When the point defect $\mathrm{C_{O}}$ (next to 2 V) in cubic hafnium pyrovanadate (space group #205) (site fraction 1/28) is calculated with DD-r2SCANH (remark: doubtful: differences from other cells or methods may come from unequal k-meshes, smearings or other settings), the largest spin moment on one atom is 1.065 μB. When a (001) slab of FeCoNi intermetallic (film thickness ~11 Å, plane indexed on the ordered lattice, Mn replacing the outermost Fe atoms) is calculated with HISS, the largest spin moment on one atom is 4.281 μB. We ran GGA-PBEsol on a (100) slab of calcium vanadium oxide CaVO$_{3}$ (ca. 8 Å thick, outermost oxygen exchanged for sulfur) and found that its largest spin moment on one atom is 1.096 μB. When the point defect $\mathrm{Va_{F}}^{×}$ in AlSeO$_{4}$F (space group #2) (28 atoms per supercell) is calculated with DFT-LDA (remark: doubtful: the cell, or its vacuum, may be too small for this result), the largest spin moment on one atom is 0.256 μB. When the point defect $\mathrm{Mo_{Al}}$ (6-fold site) in θ-aluminum oxide (site fraction 1/12) is calculated with HSE (remark: doubtful: differences from other cells or methods may come from unequal k-meshes, smearings or other settings), the largest spin moment on one atom is 1.931 μB. When the uranium tungsten boride UWB$_{4}$ (space group #65) is calculated with HSE (remark: doubtful), the largest spin moment on one atom is 1.560 μB. When Ga substituting for Sn in SnH2F2 (space group P21) (1 in 6) is calculated with DFT-LDA (remark: doubtful: differences from other cells or methods may come from unequal k-meshes, smearings or other settings), the largest spin moment on one atom is 0.767 μB. When the (100) facet of iron(II) selenate (space group #31) (d$_{slab}$ = 11.9 Å) is calculated with HSE12 (remark: not the ground state; doubtful: the cell isn't fully relaxed), the largest spin moment on one atom is 3.603 μB. We ran r2SCAN-L on the cesium calcium manganese fluoride Cs$_{2}$CaMnF$_{6}$ (space group #225) and found that its largest spin moment on one atom is 4.609 μB. When the yttrium uranium oxide YUO$_{4}$ (space group #141) is calculated with GGA-PBEsol, the largest spin moment on one atom is 0.890 μB. We ran r²SCAN on the point defect $\mathrm{Si_{Sb}}$ (6-fold site) in a sheet of ordered BiSbS$_{1.5}$Se$_{1.5}$ (site fraction 1/12) and found that its largest spin moment on one atom is 0.049 μB. When the (100) facet of Cs$_{2}$ReFBr$_{5}$ (space group #107) (d$_{slab}$ = 7.5 Å) is calculated with HSE (remark: not the ground state), the largest spin moment on one atom is 1.664 μB. When the rubidium sodium manganese hydride Rb$_{2}$NaMnH$_{6}$ (space group #164) is calculated with revTPSS, the largest spin moment on one atom is 2.053 μB. We ran rVV10 on MnI4 (space group P-1) (remark: doubtful: the moment doesn't fit the electron count, so bands are partly filled on this k-mesh) and found that its largest spin moment on one atom is 3.145 μB. When the rubidium manganese iodide Rb$_{2}$MnI$_{6}$ (space group #225) is calculated with r²SCAN, the largest spin moment on one atom is 3.696 μB. We ran HSE12s on the (100) facet of Na$_{2}$Fe$_{2}$OSe$_{2}$ (space group #139) (d$_{slab}$ = 4.0 Å) and found that its largest spin moment on one atom is 3.527 μB.